First-principles data

compound & symmetry & functional & remark & TiN–HfN mixing energy (Fm-3m endmembers as reference) [meV per atom] \\
\hline
tetragonal ordered Hf$_{0.5}$Ti$_{0.5}$N & P4/mmm, tetragonal & WC & doubtful: it includes the strain energy of another functional's geometry & 37.88 \\